First-principles data

β-Si₃N₄, +1.5% biaxial strain parallel to (0001) by r²SCAN+rVV10 → calculated band gap Eg 5.0 eV; vs experimental value: unstrained Si3N4 (amorphous): band gap = 5.0 eV (298 K)
NaHf₂N₃ (P3̄m1, trigonal), -0.5% biaxial strain parallel to (0001) by GGA-PBEsol → elastic strain energy 1.077 meV/atom, mean in-plane stress σ∥ (positive = tensile) -2.449 GPa
Cs₂KIrBr₆ (Fm3̄m, cubic) by PET-OMAD-S (machine-learned potential) → Hill shear modulus 7.87 GPa, Young's modulus E in the Hill approximation 20.66 GPa, single-crystal elastic constant C11 41.53 GPa, single-crystal elastic constant C12 6.89 GPa, single-crystal elastic constant C44 4.34 GPa, Poisson's ratio (Voigt–Reuss–Hill average) 0.313
MnCu2Ga (Fm-3m) by r²SCAN → calculated band gap Eg 0.0 eV
NbMoN (Pmn21) by BEEF-vdW → volume 13 Å³/atom
AgIn₂SnBi (P3m1, trigonal) by HSE → lowest zone-centre optic mode frequency (negative when imaginary) 54.66 cm-1
Rb₂PbSb₂ (Ibam, orthorhombic) by PET-OMat-S (machine-learned potential) → E_f -0.3 eV/atom
KNa₂P (Pmmn, orthorhombic) by HSE03 → volume 28 Å³/atom
AgGaSSe (C2/m, monoclinic) by r²SCAN+rVV10 → volume 23 Å³/atom
Cs₃F₂I (P3̄m1, trigonal) by HSE → E_f -2.3 eV/atom
Pd₃Cu (P6₃/mmc, hexagonal) by SOGGA → volume 14 Å³/atom
TaZnNi (P6₃/mmc, hexagonal) by r²SCAN → volume 14 Å³/atom
AgRhTe₂ (R3̄m, rhombohedral) by GGA-PBEsol → single-crystal elastic constant C13 55.68 GPa, single-crystal elastic constant C33 185.8 GPa, single-crystal elastic constant C44 4.69 GPa, directionally averaged bare plasma frequency 1.696 eV, basal-plane Drude plasma energy ħω_p 1.673 eV, free-carrier plasma energy in the c direction 1.741 eV
BaAlAgGe2 (I-4m2) by PET-OMAD-S (machine-learned potential) (remark: without LO-TO splitting) → highest Γ-point phonon frequency 256 cm-1
InGa₃P₃Sb (R3m, rhombohedral), +1% biaxial strain parallel to (0001) by GGA-PBEsol → volume 24 Å³/atom
Sc₂InAl₃N₆ (P3m1, trigonal) by r²SCAN → lowest zone-centre optic mode frequency (negative when imaginary) 95.89 cm-1, average lattice thermal conductivity at 300 K 9.482 W m-1 K-1, 300 K lattice thermal conductivity (LTC) transverse to the c axis 10.84 W m-1 K-1, mean phonon thermal conductivity κph at 300 K, excluding phonon-isotope scattering 9.488 W m-1 K-1
GaB3As3P (P3m1) by r²SCAN (remark: without LO-TO splitting) → highest Γ-point phonon frequency 717 cm-1
rutile SnO₂, uniaxial strain ∥ [001]: -1% by r²SCAN → calculated smallest valence-to-conduction band gap at the same k-point 1.805 eV; vs experimental value: unstrained SnO2 (rutile, P42/mnm): band gap = 3.7 eV
GaAl4P4Bi (R3m) by TASK (remark: doubtful: the gap is so narrow that the bands may be crossed or inverted) → calculated smallest valence-to-conduction band gap at the same k-point 0.086 eV
Zn₃S₂Te (P6₃mc, hexagonal) by GGA-PBEsol → single-crystal elastic constant C33 126.0 GPa, single-crystal elastic constant C44 24.54 GPa, Poisson's ratio (Voigt–Reuss–Hill average) 0.302, longitudinal sound speed in the polycrystalline material 4.622 km/s, transverse elastic wave velocity in the polycrystal 2.461 km/s, elastic Debye temperature θD 292.4 K
Li₃GaP₂O₈ (C2/m, monoclinic) by MACE-MPA-0 (machine-learned potential) → E_f -2.4 eV/atom
YPdAu₄ (R3m, rhombohedral) by RPA@r²SCAN → E_f -0.5 eV/atom
Ti₂PtPdSi₂ (Pmn2₁, orthorhombic) by GGA-PBEsol → Hill shear modulus 100.6 GPa, Young's modulus E in the Hill approximation 257.4 GPa, Poisson's ratio (Voigt–Reuss–Hill average) 0.279, longitudinal sound speed in the polycrystalline material 6.158 km/s, transverse elastic wave velocity in the polycrystal 3.409 km/s, elastic Debye temperature θD 463.8 K
PdPt₂Sb₂ (R3̄m, rhombohedral), uniaxial strain ∥ [11̄00]: -1% by HSE → volume 20 Å³/atom